SnGeSi2O8 [Pm]
functional: r²SCAN+D3(BJ)-ATM
E_form: -2.30 eV/atom